First-principles data

CaCdSiSe4 [Ama2, #40] | r2SCAN+rVV10 | magnetization M: 0.00 μB per atom
Na2AgGdBr6 [R-3, #148] | r2SCAN+rVV10 | mean atomic volume: 29.2 Å3/atom
Hf4N3 [R3m, #160], (10-11) slab | the study of adsorption in BEEF-vdW (on RPBE's structures) | BEEF-vdW ensemble uncertainty in the H adsorption energy: 0.16 eV
GdCuAl [P-62m, #189] | r²SCAN | largest site-resolved magnetic moment: 7.19 μ_B | magnetic polarization J: 1.55 T | absolute spin polarisation at the Fermi level: 4 % | FM stabilisation energy against the most favourable competing order: 13 meV per magnetic atom [experimental value: saturation moment per atom = 2.33 μB (Fe2P type, printed per rare-earth atom)]
ZrCo2Si2 [I4/mmm, #139], (105) slab, no spin | PBEsol | γ_surf: 2.41 J/m^2
K4Hf5O12 [P-3m1], neutral O vacancy, O-rich | r²SCAN | formation energy: 6.70 eV
Pr3HoO6 [R-3, #148] | r²SCAN | ΔH_f: -3.67 eV atom⁻¹
Zr3Au [Pm-3m, #221] | r²SCAN | area-weighted mean surface energy from the Wulff construction: 1.709 J/m^2 | equilibrium morphology flatness: 1 | elongation of the equilibrium crystal habit: 1 | Wulff shape sphericity Ψ: 0.98 | E_f of a 5 nm nanoparticle: 0.025 eV atom⁻¹
MnFe8 [I4/mmm, #139], (102) slab | r²SCAN | γ_surf: 2.40 J/m^2
Bi3AsTe6 [R3m, #160] | vdW-DF-cx | ΔH_f: -0.15 eV atom⁻¹
Dy3Sc2Te7 [C2/m, #12] | r²SCAN (remark: 4f moments left out) | magnetization M: 0.00 μB per atom
ReO3-type AlF3 | HSE06 | computed smallest direct band-gap energy E_g,dir: 10.95 eV [experimental value: AlF3 (R-3c): band gap = 11.0 eV (approximate value)]
Bi3SbS6 [P21/m, #11], (010) slab | r²SCAN | r2SCAN molecular adsorption energy of H2: -0.05 eV
NdRhIn2 [Cmcm] | r2SCAN+rVV10 | density ρ: 8.90 g cm⁻³ | energy above the convex hull of competing phases: -29 meV atom⁻¹ | total density of states (TDOS) at E_F: 0.53 per eV per atom
Rh18Zn10AlB8 [P4/mbm, #127] | r²SCAN | mean atomic volume: 12.1 Å3/atom
BaThCl6 [P-6, #174] | r2SCAN+rVV10 | G-modulus: 15 GPa | E: 39 GPa
TaSe4 [P4/mcc, #124] | PBEsol | K_0: 55 GPa
BaAu3Si2 [Pnma, #62] | r²SCAN | mean atomic volume: 22.3 Å3/atom
fcc Ir [Fm-3m, #225], (111) slab | r²SCAN | adsorption energy of H2O calculated with the r²SCAN functional: -0.45 eV
PrSn3 [Pm-3m, #221] | LDA | ΔH_f: -0.56 eV atom⁻¹ [experimental value: formation enthalpy = -0.6064 eV/atom (AuCu3 type, 298 K, DTA)]
Mn2Ni [Immm], (013) surface, slab: large | r²SCAN | r²SCAN adsorption energy of O: -1.459 eV
Er2Pd2Pt4B [P4/mmm, #123] | r²SCAN | mean atomic volume: 16.1 Å3/atom
Sc3IrO6 [R-3, #148], Sc vacancy | r2SCAN, against HSE06's band edges | ionization energy of the deepest defect level, measured from the nearer band edge: 1.68 eV
HfNbC2 [R-3m, #166] | r²SCAN | K_0: 280 GPa